First-principles data

r2SCAN predicts that θ-CuAl2 symmetric tilt grain boundary (101)[010] with substitutional Co on Al sites (with 1.08 solute atoms per square nanometre) (remark: a lower structure of the clean boundary exists) has a smallest distance between an cobalt atom and any aluminum atom of 2.34 Å, a smallest distance between an cobalt atom and any copper atom of 2.49 Å and a Δδn (normal expansion, relative to clean GB) of 0.00 Å.